Relaxed structures from a DFT study of Ir vacancy in Al3Ir (P63/mmc)

They can include metastable forms and reference structures, such as a clean host or a free molecule. Learned potentials proposed many of the starting structures, and made any amorphous part.

A periodic cell (Al108Ir35), relaxed in r2SCAN:
143
Lattice="6.4076 -11.0984 0 -12.8153 0 0 0 0 -15.4911" pbc="T T T"
Al -4.272 -9.868 -14.889
Al -0.053 -9.895 -14.928
Al 4.325 -9.896 -14.928
Al -6.337 -6.124 -14.89
Al -2.207 -6.125 -14.89
Al 2.135 -6.106 -14.929
Al -8.545 -2.466 -14.889
Al -4.272 -2.549 -14.89
Al 0.002 -2.465 -14.889
Ir -6.4 -8.634 -13.556
Ir -2.143 -8.634 -13.556
Ir 2.136 -8.632 -13.564
Al -8.538 -7.396 -13.62
Al -4.272 -7.398 -13.571
Al -0.005 -7.396 -13.62
Ir -8.541 -4.926 -13.557
Ir -4.272 -4.933 -13.579
Ir -0.002 -4.925 -13.557
Al -6.407 -3.7 -13.57
Al -2.137 -3.7 -13.571
Al 2.136 -3.699 -13.55
Ir -10.68 -1.233 -13.566
Ir -6.413 -1.239 -13.556
Ir -2.131 -1.239 -13.556
Al -8.544 -0.001 -13.551
Al -4.272 -0.006 -13.62
Al 0.001 -0.001 -13.549
Al -4.271 -9.864 -12.25
Al 0.013 -9.859 -12.277
Al 4.258 -9.858 -12.277
Al -6.425 -6.176 -12.255
Al -2.12 -6.175 -12.255
Al 2.137 -6.181 -12.278
Al -8.543 -2.467 -12.251
Al -0.001 -2.468 -12.25
Al -4.271 -2.447 -12.255
Al -6.412 -8.645 -11.012
Al -2.131 -8.644 -11.013
Al 2.135 -8.632 -11.018
Al -8.555 -4.93 -11.012
Al -4.272 -4.933 -11.035
Al 0.013 -4.931 -11.013
Al -10.68 -1.233 -10.998
Al -6.416 -1.225 -11.012
Al -2.127 -1.224 -11.012
Ir -4.272 -9.858 -9.691
Ir 0.002 -9.864 -9.708
Ir 4.269 -9.864 -9.708
Al -8.541 -7.397 -9.703
Al -4.272 -7.402 -9.679
Al -0.003 -7.398 -9.701
Ir -6.402 -6.163 -9.681
Ir -2.141 -6.163 -9.682
Ir 2.136 -6.168 -9.708
Al -10.68 -3.695 -9.687
Al -6.41 -3.698 -9.677
Al -2.133 -3.698 -9.679
Ir -8.538 -2.47 -9.692
Ir -4.272 -2.473 -9.681
Ir -0.006 -2.47 -9.691
Al -12.812 -0.002 -9.686
Al -8.548 -0.002 -9.687
Al -4.272 -0.003 -9.702
Al -6.42 -8.631 -8.383
Al -2.125 -8.631 -8.383
Al 2.136 -8.632 -8.383
Al -8.549 -4.944 -8.383
Al -4.271 -4.933 -8.395
Al 0.005 -4.943 -8.383
Al -6.401 -1.223 -8.383
Al -2.143 -1.224 -8.383
Al -10.679 -1.233 -8.336
Al 0.013 -9.857 -7.144
Al 4.259 -9.858 -7.144
Al -4.272 -9.792 -7.117
Al -6.427 -6.177 -7.08
Al -2.117 -6.177 -7.08
Al 2.135 -6.181 -7.144
Al -8.481 -2.503 -7.117
Al -0.063 -2.502 -7.117
Al -4.272 -2.444 -7.079
Ir -6.439 -8.659 -5.852
Ir -2.105 -8.659 -5.852
Ir -8.583 -4.946 -5.852
Ir 0.038 -4.946 -5.852
Al -10.68 -3.69 -5.861
Ir -6.416 -1.193 -5.852
Ir -2.128 -1.192 -5.852
Al -12.807 -0.005 -5.861
Al -8.552 -0.005 -5.861
Ir 2.136 -8.632 -5.828
Al -8.538 -7.395 -5.779
Al -0.006 -7.396 -5.78
Al -4.272 -4.933 -5.774
Ir -10.68 -1.233 -5.793
Al -4.272 -0.007 -5.779
Al -4.272 -7.466 -5.453
Al -6.465 -3.666 -5.457
Al -2.078 -3.665 -5.453
Al -4.272 -9.926 -4.47
Al -0.004 -9.867 -4.514
Al 4.275 -9.867 -4.514
Al 2.135 -6.161 -4.514
Al -8.595 -2.437 -4.471
Al 0.052 -2.436 -4.47
Al -6.313 -6.11 -4.351
Al -2.23 -6.112 -4.352
Al -4.274 -2.576 -4.351
Al -6.433 -8.639 -3.273
Al -2.111 -8.639 -3.273
Al 2.135 -8.632 -3.27
Al -8.564 -4.951 -3.273
Al 0.019 -4.951 -3.273
Al -6.402 -1.206 -3.273
Al -2.143 -1.208 -3.273
Al -10.679 -1.234 -3.219
Al -4.272 -7.228 -2.45
Al -6.262 -3.784 -2.447
Al -2.284 -3.785 -2.45
Ir 0.008 -9.861 -1.969
Ir 4.263 -9.861 -1.968
Ir 2.136 -6.175 -1.969
Al -2.122 -11.09 -1.91
Al 2.136 -11.062 -1.927
Al 6.393 -11.09 -1.91
Ir -4.272 -9.861 -1.945
Al 0.031 -7.417 -1.924
Al 4.24 -7.417 -1.927
Ir -6.498 -6.218 -1.883
Ir -2.046 -6.218 -1.884
Al 2.136 -3.716 -1.91
Ir -8.539 -2.469 -1.945
Ir -0.004 -2.468 -1.945
Ir -4.272 -2.362 -1.883
Al -4.272 -4.933 -0.943
Al -6.313 -8.554 -0.656
Al -2.232 -8.554 -0.655
Al -8.43 -4.89 -0.655
Al -0.116 -4.888 -0.656
Al -6.388 -1.353 -0.655
Al -2.156 -1.355 -0.656
Al 2.136 -8.632 -0.618
Al -10.679 -1.233 -0.625

A periodic cell (Al108Ir35), relaxed in r2SCAN:
143
Lattice="6.4076 -11.0984 0 -12.8153 0 0 0 0 -15.4911" pbc="T T T"
Al -4.271 -9.864 -14.886
Al 0.013 -9.858 -14.859
Al 4.26 -9.858 -14.859
Al -6.424 -6.176 -14.882
Al -2.119 -6.176 -14.882
Al 2.136 -6.181 -14.859
Al -8.542 -2.467 -14.887
Al 0 -2.467 -14.886
Al -4.271 -2.447 -14.882
Ir -6.4 -8.634 -13.58
Ir -2.143 -8.634 -13.581
Ir 2.136 -8.632 -13.573
Al -4.271 -7.398 -13.566
Ir -8.541 -4.926 -13.581
Ir -4.271 -4.933 -13.558
Ir -0.002 -4.925 -13.581
Al -6.406 -3.7 -13.566
Al -2.137 -3.7 -13.567
Al 2.136 -3.699 -13.587
Ir -10.679 -1.233 -13.572
Ir -6.413 -1.239 -13.581
Ir -2.13 -1.239 -13.58
Al -8.544 -0.001 -13.587
Al 0.001 -0.001 -13.586
Al -8.538 -7.396 -13.516
Al -0.005 -7.396 -13.516
Al -4.272 -0.006 -13.516
Al -4.272 -9.868 -12.248
Al -0.052 -9.896 -12.208
Al 4.324 -9.895 -12.208
Al -6.336 -6.125 -12.247
Al -2.207 -6.124 -12.247
Al 2.136 -6.105 -12.208
Al -8.545 -2.465 -12.248
Al -4.271 -2.549 -12.247
Al 0.002 -2.465 -12.248
Al -6.312 -8.554 -10.99
Al -2.231 -8.554 -10.991
Al 2.136 -8.632 -11.028
Al -8.428 -4.889 -10.991
Al -0.115 -4.889 -10.991
Al -6.387 -1.355 -10.991
Al -2.156 -1.355 -10.99
Al -10.679 -1.233 -11.021
Al -4.272 -4.932 -10.701
Ir -6.497 -6.218 -9.762
Ir -2.046 -6.218 -9.762
Ir -4.272 -2.363 -9.762
Al -2.121 -11.09 -9.738
Al 2.136 -11.062 -9.721
Al 6.394 -11.09 -9.735
Ir -4.271 -9.861 -9.701
Ir 0.008 -9.861 -9.677
Ir 4.265 -9.861 -9.677
Al 0.031 -7.417 -9.72
Al 4.241 -7.417 -9.721
Ir 2.136 -6.175 -9.677
Al 2.136 -3.716 -9.737
Ir -8.539 -2.469 -9.701
Ir -0.004 -2.469 -9.701
Al -4.272 -7.228 -9.196
Al -6.26 -3.784 -9.195
Al -2.284 -3.785 -9.196
Al -6.432 -8.64 -8.373
Al -2.111 -8.64 -8.373
Al 2.137 -8.633 -8.376
Al -8.564 -4.951 -8.374
Al 0.02 -4.95 -8.373
Al -10.678 -1.234 -8.428
Al -6.402 -1.206 -8.374
Al -2.141 -1.208 -8.373
Al -6.315 -6.112 -7.294
Al -2.227 -6.113 -7.294
Al -4.273 -2.573 -7.294
Al -4.271 -9.927 -7.176
Al -8.595 -2.437 -7.176
Al 0.054 -2.436 -7.176
Al -0.003 -9.867 -7.132
Al 4.277 -9.868 -7.132
Al 2.136 -6.162 -7.132
Al -4.272 -7.467 -6.194
Al -6.464 -3.667 -6.192
Al -2.077 -3.666 -6.194
Al -8.537 -7.397 -5.865
Al -0.005 -7.396 -5.865
Al -4.271 -4.933 -5.874
Ir -10.678 -1.234 -5.853
Al -4.27 -0.007 -5.865
Ir -6.438 -8.66 -5.793
Ir -2.104 -8.66 -5.794
Ir 2.136 -8.632 -5.818
Ir -8.581 -4.947 -5.795
Ir 0.04 -4.946 -5.794
Al -10.678 -3.691 -5.785
Ir -6.414 -1.193 -5.795
Ir -2.127 -1.193 -5.794
Al -12.805 -0.006 -5.784
Al -8.551 -0.005 -5.785
Al -6.426 -6.179 -4.566
Al -2.116 -6.177 -4.566
Al -4.27 -2.443 -4.566
Al 0.014 -9.858 -4.502
Al 4.26 -9.858 -4.501
Al -4.27 -9.793 -4.529
Al 2.137 -6.182 -4.502
Al -8.479 -2.504 -4.529
Al -0.062 -2.504 -4.529
Al -6.419 -8.632 -3.262
Al -2.123 -8.631 -3.263
Al 2.137 -8.633 -3.262
Al -8.547 -4.944 -3.263
Al -4.271 -4.933 -3.252
Al 0.006 -4.944 -3.263
Al -10.678 -1.234 -3.31
Al -6.4 -1.224 -3.263
Al -2.142 -1.224 -3.262
Ir -4.271 -9.858 -1.954
Al -4.271 -7.402 -1.968
Ir -6.402 -6.163 -1.964
Ir -2.141 -6.163 -1.965
Al -10.679 -3.696 -1.959
Al -6.41 -3.698 -1.968
Al -2.133 -3.698 -1.968
Ir -8.537 -2.47 -1.955
Ir -4.271 -2.473 -1.965
Ir -0.005 -2.471 -1.954
Al -12.81 -0.003 -1.959
Al -8.546 -0.003 -1.959
Ir 0.003 -9.865 -1.938
Ir 4.271 -9.865 -1.937
Al -8.54 -7.398 -1.944
Al -0.002 -7.398 -1.944
Ir 2.137 -6.169 -1.938
Al -4.271 -0.004 -1.944
Al -6.411 -8.645 -0.633
Al -2.132 -8.644 -0.633
Al 2.137 -8.632 -0.628
Al -8.556 -4.93 -0.634
Al -4.271 -4.933 -0.611
Al 0.013 -4.93 -0.633
Al -10.679 -1.233 -0.648
Al -6.416 -1.224 -0.634
Al -2.127 -1.224 -0.633

A periodic cell (Al108Ir35), relaxed in r2SCAN:
143
Lattice="6.4076 -11.0984 0 -12.8153 0 0 0 0 -15.4911" pbc="T T T"
Al -4.258 -9.857 -14.887
Al -0.008 -9.869 -14.885
Al 4.284 -9.84 -14.872
Al -6.419 -6.171 -14.877
Al -2.13 -6.154 -14.875
Al 2.164 -6.166 -14.872
Al -8.531 -2.458 -14.887
Al -4.259 -2.466 -14.875
Al -0.013 -2.474 -14.896
Al -6.402 -11.095 -13.569
Al -2.128 -11.093 -13.566
Al 2.141 -11.088 -13.589
Ir -6.403 -8.625 -13.587
Ir -2.124 -8.627 -13.592
Ir 2.14 -8.629 -13.568
Al -4.263 -7.398 -13.56
Al 0.011 -7.398 -13.589
Ir -8.535 -4.931 -13.587
Ir -4.265 -4.928 -13.575
Ir 0.005 -4.935 -13.571
Al -10.674 -3.695 -13.569
Al -6.403 -3.691 -13.561
Ir -10.671 -1.227 -13.562
Ir -6.398 -1.224 -13.592
Ir -2.136 -1.227 -13.571
Al -8.54 -7.396 -13.521
Al -2.126 -3.693 -13.522
Al -4.265 -9.901 -12.258
Al -2.095 -6.182 -12.255
Al -8.571 -2.441 -12.258
Al -4.266 -2.422 -12.255
Al 0.042 -2.442 -12.274
Al 0.008 -9.86 -12.243
Al 4.275 -9.914 -12.228
Al -6.382 -6.15 -12.233
Al 2.094 -6.138 -12.228
Al -6.406 -8.659 -11.009
Al -2.131 -8.645 -11.012
Al 2.144 -8.627 -11.001
Al -8.568 -4.916 -11.009
Al -4.171 -4.874 -11.013
Al -6.416 -1.221 -11.012
Al -0.04 -4.878 -10.931
Al -2.109 -1.294 -10.931
Al -10.678 -1.233 -10.827
Ir -4.237 -9.758 -9.765
Ir -2.167 -6.193 -9.752
Ir -8.434 -2.489 -9.765
Ir -4.312 -2.479 -9.753
Ir -0.045 -2.492 -9.821
Ir 0.006 -9.861 -9.696
Ir 4.274 -9.847 -9.699
Al -8.538 -7.395 -9.664
Al -4.29 -7.357 -9.72
Al -0.011 -7.354 -9.651
Ir -6.421 -6.173 -9.702
Ir 2.152 -6.173 -9.699
Al -6.381 -3.735 -9.721
Al -4.239 -0.031 -9.65
Al -8.59 -0.026 -9.598
Al -6.333 -11.082 -9.526
Al -10.629 -3.642 -9.525
Al -2.151 -3.708 -9.336
Al -6.372 -8.663 -8.368
Al -2.182 -8.627 -8.387
Al 2.115 -8.643 -8.388
Al -4.308 -4.952 -8.38
Al -8.552 -4.886 -8.369
Al -6.427 -1.275 -8.387
Al 0.144 -4.681 -8.244
Al -1.846 -1.234 -8.244
Al -11.641 -1.786 -7.832
Al -4.267 -10.11 -7.268
Al -8.755 -2.339 -7.269
Al -0.033 -9.884 -7.161
Al 4.251 -9.837 -7.154
Al -6.471 -6.202 -7.168
Al 2.15 -6.197 -7.154
Al -2.031 -6.145 -7.224
Al -4.201 -2.384 -7.224
Al -1.836 -3.526 -6.479
Al 2.058 -3.702 -6.097
Al -0.042 -0.065 -6.097
Al -4.248 -7.455 -5.963
Al -6.444 -3.65 -5.965
Al -2.115 -11.086 -5.775
Al 2.097 -11.055 -5.831
Ir -6.429 -8.617 -5.819
Ir -2.103 -8.642 -5.82
Ir 2.139 -8.629 -5.823
Al 0.018 -7.453 -5.831
Al 4.252 -7.41 -5.767
Ir -8.541 -4.958 -5.819
Al -4.165 -4.87 -5.801
Ir -6.4 -1.199 -5.819
Ir -0.015 -5.058 -5.747
Ir -10.616 -1.196 -5.709
Ir -2.252 -1.183 -5.747
Al -0.013 -2.474 -4.718
Al -4.338 -9.895 -4.573
Al -8.602 -2.508 -4.573
Al 0.015 -9.856 -4.499
Al 4.305 -9.922 -4.514
Al -6.406 -6.163 -4.511
Al -2.088 -6.177 -4.505
Al 2.103 -6.108 -4.514
Al -4.259 -2.418 -4.505
Al -2.165 -8.668 -3.285
Al -6.41 -8.638 -3.277
Al 2.175 -8.609 -3.282
Al -8.551 -4.93 -3.278
Al -0.007 -4.871 -3.259
Al -2.087 -1.27 -3.259
Al -6.454 -1.24 -3.285
Al -4.25 -4.92 -3.236
Al -10.713 -1.253 -3.25
Al -6.406 -11.097 -1.961
Al 2.139 -11.097 -1.994
Ir -4.279 -9.848 -1.952
Al -4.261 -7.395 -1.978
Al 0.002 -7.396 -1.994
Ir -6.385 -6.152 -1.956
Al -10.677 -3.698 -1.961
Al -6.4 -3.691 -1.978
Ir -8.533 -2.479 -1.952
Ir 0.001 -2.465 -1.962
Ir -0.008 -9.869 -1.948
Ir 4.277 -9.854 -1.942
Al -8.527 -7.388 -1.942
Ir -2.131 -6.156 -1.923
Ir 2.148 -6.166 -1.942
Al -2.126 -3.693 -1.932
Ir -4.261 -2.467 -1.922
Al -8.558 -0.008 -1.943
Al -6.394 -8.634 -0.644
Al -2.121 -8.617 -0.648
Al 2.13 -8.635 -0.64
Al 0.021 -4.954 -0.631
Al -8.539 -4.919 -0.644
Al -4.275 -4.934 -0.617
Al -10.685 -1.236 -0.623
Al -6.388 -1.227 -0.648
Al -2.145 -1.204 -0.631

A periodic cell (Al108Ir35), relaxed in r2SCAN:
143
Lattice="6.4076 -11.0984 0 -12.8153 0 0 0 0 -15.4911" pbc="T T T"
Al -4.282 -9.9 -14.88
Al -0.006 -9.914 -14.91
Al 4.26 -9.859 -14.895
Al -6.452 -6.181 -14.882
Al -2.165 -6.15 -14.904
Al 2.174 -6.137 -14.91
Al -8.588 -2.441 -14.863
Al -4.281 -2.421 -14.882
Al 0.024 -2.44 -14.88
Al -2.145 -11.094 -13.569
Al 6.397 -11.093 -13.572
Ir -2.144 -8.624 -13.55
Ir 2.129 -8.628 -13.569
Al -4.284 -7.397 -13.577
Al -0.006 -7.396 -13.617
Ir -8.552 -4.934 -13.567
Ir -4.282 -4.927 -13.562
Ir -0.012 -4.93 -13.55
Al -6.421 -3.692 -13.615
Al -2.144 -3.691 -13.577
Al 2.127 -3.695 -13.569
Ir -10.692 -1.226 -13.576
Ir -6.411 -1.226 -13.567
Al 2.127 -11.088 -13.548
Ir -6.423 -8.626 -13.545
Al 4.258 -7.397 -13.548
Ir -2.149 -1.224 -13.545
Al -4.288 -9.856 -12.251
Al 4.276 -9.868 -12.252
Al -0.016 -9.839 -12.266
Al -6.417 -6.153 -12.263
Al -2.128 -6.171 -12.261
Al 2.104 -6.166 -12.266
Al -4.288 -2.466 -12.263
Al -0.017 -2.457 -12.25
Al -8.534 -2.472 -12.242
Al -6.426 -8.616 -10.998
Al -2.153 -8.633 -11.003
Al 2.138 -8.634 -11.006
Al -8.567 -4.954 -11.016
Al -4.272 -4.933 -11.03
Al -0.008 -4.918 -11.003
Al -10.678 -1.235 -11.024
Al -6.402 -1.203 -11.016
Al -2.159 -1.226 -10.998
Al -2.142 -11.096 -9.686
Al 2.13 -11.096 -9.652
Ir -0.009 -9.853 -9.705
Ir 4.276 -9.868 -9.698
Ir -4.269 -9.847 -9.694
Al -4.286 -7.394 -9.669
Al -0.02 -7.388 -9.705
Al 4.266 -7.395 -9.652
Ir -6.415 -6.155 -9.724
Ir -2.162 -6.152 -9.691
Ir 2.12 -6.165 -9.705
Al -6.421 -3.692 -9.715
Al -2.147 -3.69 -9.669
Al 2.13 -3.697 -9.686
Ir -8.548 -2.464 -9.685
Ir -4.286 -2.466 -9.724
Ir -0.014 -2.479 -9.694
Al -12.804 -0.007 -9.703
Al -6.382 -8.667 -8.361
Al -2.137 -8.638 -8.369
Al 2.094 -8.608 -8.364
Al -8.54 -4.87 -8.388
Al -4.297 -4.918 -8.41
Al 0.004 -4.929 -8.369
Al -10.649 -1.251 -8.397
Al -6.46 -1.268 -8.388
Al -2.093 -1.239 -8.361
Al -4.209 -9.894 -7.074
Al -0.037 -9.921 -7.132
Al 4.253 -9.855 -7.148
Al -6.459 -6.177 -7.142
Al -2.142 -6.162 -7.136
Al 2.166 -6.107 -7.132
Al 0.055 -2.507 -7.074
Al -4.289 -2.417 -7.142
Al -8.534 -2.472 -6.928
Al 6.383 -11.085 -5.873
Al 0.017 -7.409 -5.881
Ir -8.532 -5.056 -5.9
Ir -10.747 -1.195 -5.937
Ir -6.295 -1.182 -5.9
Al 2.171 -11.054 -5.815
Ir -6.444 -8.641 -5.827
Ir -2.118 -8.615 -5.827
Ir 2.129 -8.628 -5.824
Al 4.251 -7.453 -5.815
Ir -0.006 -4.957 -5.827
Al -4.383 -4.869 -5.845
Ir -2.147 -1.198 -5.827
Al -4.299 -7.453 -5.684
Al -2.103 -3.649 -5.684
Al -10.604 -3.7 -5.548
Al -8.506 -0.065 -5.547
Al -6.712 -3.524 -5.168
Al 4.302 -9.883 -4.486
Al 0.018 -9.836 -4.493
Al -2.076 -6.201 -4.478
Al 2.119 -6.196 -4.492
Al -4.28 -10.107 -4.379
Al -6.517 -6.144 -4.423
Al -4.346 -2.383 -4.423
Al 0.205 -2.34 -4.379
Al -9.728 -1.782 -3.811
Al -8.693 -4.678 -3.404
Al -6.705 -1.232 -3.404
Al -2.174 -8.662 -3.278
Al -6.365 -8.626 -3.26
Al 2.154 -8.643 -3.259
Al -4.24 -4.951 -3.267
Al 0.006 -4.886 -3.278
Al -2.121 -1.274 -3.26
Al -6.396 -3.706 -2.311
Al -2.214 -11.08 -2.12
Al 2.081 -3.642 -2.12
Ir 4.262 -9.86 -1.951
Al -8.535 -7.353 -1.998
Al -0.008 -7.395 -1.981
Al -12.772 -0.025 -2.048
Al -4.308 -0.031 -1.998
Ir -4.31 -9.757 -1.882
Ir -0.005 -9.847 -1.948
Al -4.257 -7.357 -1.927
Ir -6.378 -6.192 -1.894
Ir -2.125 -6.173 -1.944
Ir 2.117 -6.172 -1.948
Al -2.165 -3.735 -1.927
Ir -4.234 -2.479 -1.894
Ir -0.113 -2.488 -1.882
Ir -8.503 -2.49 -1.826
Al -10.684 -1.231 -0.819
Al -8.507 -4.878 -0.717
Al -6.437 -1.293 -0.717
Al -2.141 -8.659 -0.637
Al -6.417 -8.644 -0.635
Al 2.124 -8.626 -0.646
Al -4.376 -4.873 -0.633
Al 0.02 -4.916 -0.637
Al -2.131 -1.22 -0.635

A periodic cell (Al108Ir35), relaxed in r2SCAN:
143
Lattice="6.4076 -11.0984 0 -12.8153 0 0 0 0 -15.4911" pbc="T T T"
Al -4.278 -9.875 -14.876
Al 0.008 -9.854 -14.867
Al 4.278 -9.867 -14.885
Al -6.421 -6.177 -14.88
Al -2.109 -6.18 -14.885
Al 2.132 -6.178 -14.866
Al -8.543 -2.465 -14.882
Al 0.005 -2.455 -14.876
Al -4.267 -2.449 -14.881
Ir -6.402 -8.63 -13.591
Ir -2.131 -8.639 -13.566
Ir 2.144 -8.636 -13.576
Al -8.539 -7.396 -13.555
Al -4.263 -7.4 -13.568
Ir -8.535 -4.928 -13.572
Ir -4.272 -4.932 -13.552
Ir 0.009 -4.931 -13.566
Al -10.672 -3.7 -13.58
Al -6.403 -3.701 -13.563
Al -2.13 -3.705 -13.565
Ir -10.671 -1.237 -13.581
Ir -6.407 -1.242 -13.573
Ir -2.134 -1.238 -13.591
Al -8.539 -0.005 -13.578
Al -4.271 -0.004 -13.559
Al 0.006 -7.401 -13.497
Al -12.81 -0.002 -13.548
Al -6.376 -6.154 -12.254
Al -2.168 -6.148 -12.257
Al -4.267 -2.495 -12.256
Al -4.228 -9.851 -12.24
Al -0.022 -9.915 -12.229
Al 4.258 -9.859 -12.241
Al 2.167 -6.118 -12.227
Al -8.536 -2.47 -12.237
Al 0.011 -2.51 -12.24
Al -6.391 -8.615 -11.025
Al 2.073 -8.593 -11.002
Al -8.451 -4.888 -10.969
Al -6.4 -1.333 -10.969
Al -2.141 -1.26 -11.024
Al -10.659 -1.243 -11.022
Al -2.087 -8.601 -10.912
Al -0.007 -4.987 -10.913
Al -4.317 -4.902 -10.865
Ir -6.451 -6.226 -9.754
Ir -2.141 -6.162 -9.803
Ir -4.242 -2.393 -9.756
Al 2.154 -11.075 -9.716
Al 6.402 -11.095 -9.749
Ir -4.298 -9.898 -9.72
Ir 0.036 -9.899 -9.718
Ir 4.288 -9.872 -9.702
Al 4.263 -7.422 -9.711
Ir 2.184 -6.178 -9.717
Ir -8.547 -2.464 -9.689
Ir 0.013 -2.428 -9.72
Al -2.125 -11.055 -9.64
Al -4.285 -7.416 -9.595
Al -2.133 -3.68 -9.578
Al 2.104 -3.729 -9.643
Al 0.014 -7.406 -9.447
Al -6.272 -3.775 -9.178
Al -6.395 -8.664 -8.386
Al 2.128 -8.627 -8.354
Al -8.567 -4.949 -8.36
Al -10.698 -1.222 -8.424
Al -6.399 -1.201 -8.36
Al -2.103 -1.223 -8.385
Al -2.148 -8.22 -8.17
Al -0.353 -5.127 -8.173
Al -3.8 -5.218 -8.14
Al -4.193 -9.914 -7.176
Al 4.266 -9.859 -7.151
Al -0.079 -9.844 -7.178
Al -6.385 -6.174 -7.245
Al 2.083 -6.109 -7.177
Al -4.251 -2.489 -7.249
Al 0.081 -2.508 -7.176
Al -8.623 -2.416 -7.17
Al -0.109 -7.335 -6.254
Al -6.469 -3.663 -6.291
Al -4.187 -7.411 -6.194
Al -2.081 -3.767 -6.199
Al 2.114 -11.082 -5.865
Al 4.247 -7.388 -5.86
Ir -10.685 -1.229 -5.856
Ir -6.418 -8.615 -5.828
Ir 2.126 -8.626 -5.817
Ir -8.548 -4.943 -5.793
Ir -6.402 -1.222 -5.793
Ir -2.155 -1.232 -5.829
Al 0 0.001 -5.83
Ir -2.145 -8.734 -5.726
Al -4.308 -4.911 -5.68
Ir 0.086 -4.873 -5.727
Al -10.634 -3.68 -5.736
Al -8.537 -0.047 -5.734
Al -2.049 -6.215 -4.684
Al 4.257 -9.858 -4.528
Al -4.278 -9.796 -4.53
Al 0.006 -9.751 -4.537
Al -6.44 -6.172 -4.534
Al 2.039 -6.226 -4.536
Al -8.415 -2.54 -4.521
Al -0.062 -2.495 -4.531
Al -4.282 -2.432 -4.536
Al -6.418 -8.633 -3.281
Al 2.141 -8.634 -3.269
Al -8.596 -4.973 -3.271
Al -10.661 -1.243 -3.318
Al -6.399 -1.166 -3.272
Al -2.14 -1.224 -3.281
Al -2.142 -8.617 -3.242
Al -4.235 -4.952 -3.165
Al -0.016 -4.933 -3.242
Al -2.14 -11.096 -1.952
Ir 4.276 -9.867 -1.966
Al -4.273 -7.405 -1.958
Al -0.004 -7.396 -1.962
Ir -2.143 -6.161 -1.968
Al -6.415 -3.694 -2.002
Al -2.13 -3.694 -1.956
Al 2.133 -3.696 -1.952
Ir -8.541 -2.467 -1.951
Al -12.807 -0.004 -1.968
Ir -4.276 -9.86 -1.94
Ir 0.004 -9.862 -1.936
Al 4.273 -7.402 -1.94
Ir -6.405 -6.164 -1.945
Ir 2.136 -6.17 -1.936
Ir -4.272 -2.468 -1.946
Ir -0.005 -2.464 -1.941
Al -4.268 0.001 -1.942
Al -10.681 -1.232 -0.653
Al -6.402 -8.643 -0.645
Al -2.133 -8.644 -0.623
Al 2.13 -8.629 -0.634
Al -8.543 -4.926 -0.635
Al -4.279 -4.929 -0.583
Al 0.013 -4.928 -0.623
Al -6.412 -1.236 -0.636
Al -2.123 -1.23 -0.645
